{"formula": "Co2Fe6Sn", "sg": "R-3", "xc": "phonons alone in PBEsol, with the spins held in order, at 300 K", "phonon-limited resistivity at 300 K [μΩ cm]": 6.24, "phonon-limited mean free path of electrons at 300 K [nm]": 24.9}
{"formula": "FeNi", "sg": "I41/amd", "xc": "phonons alone in PBEsol, with the spins held in order, at 300 K", "phonon-limited resistivity at 300 K [μΩ cm]": 2.89, "phonon-limited mean free path of electrons at 300 K [nm]": 51.1, "observed": "FeNi (Fm-3m): resistivity 45 μΩ cm"}
{"formula": "CuFeNi2", "sg": "P4/mmm", "xc": "phonons alone in PBEsol, with the spins held in order, at 300 K", "phonon-limited resistivity at 300 K [μΩ cm]": 3.06, "phonon-limited mean free path of electrons at 300 K [nm]": 47.3}
{"formula": "CaCu2H6Na", "sg": "Fm-3m", "case": "spin-orbit: if heavy", "xc": "phonons alone in r²SCAN, at 300 K", "phonon-limited resistivity at 300 K [μΩ cm]": 8.14, "mean free path of electrons at 300 K in r2SCAN, with any correction for spin-orbit coupling [nm]": 26.7}
{"formula": "GaSe4Y5", "sg": "I4/m", "case": "spin-orbit: if heavy", "xc": "phonons alone in r²SCAN, at 300 K", "phonon-limited resistivity at 300 K [μΩ cm]": 28.09, "mean free path of electrons at 300 K in r2SCAN, with any correction for spin-orbit coupling [nm]": 8.3}
{"formula": "BaCu2", "sg": "P6/mmm", "case": "spin-orbit: if heavy", "xc": "phonons alone in r²SCAN, at 300 K", "phonon-limited resistivity at 300 K [μΩ cm]": 16.55, "mean free path of electrons at 300 K in r2SCAN, with any correction for spin-orbit coupling [nm]": 12.5}
{"formula": "Bi4CoMn7Sb4", "sg": "C2/m", "xc": "phonons alone in PBEsol, with the spins held in order, at 300 K", "remark": "relaxed again to a volume 11% smaller than its try's", "phonon-limited resistivity at 300 K [μΩ cm]": 37.02, "phonon-limited mean free path of electrons at 300 K [nm]": 6.3}
{"formula": "Sc3CdO", "sg": "Pm-3m", "case": "spin-orbit: if heavy", "xc": "phonons alone in r²SCAN, at 300 K", "phonon-limited resistivity at 300 K [μΩ cm]": 23.52, "mean free path of electrons at 300 K in r2SCAN, with any correction for spin-orbit coupling [nm]": 9.8}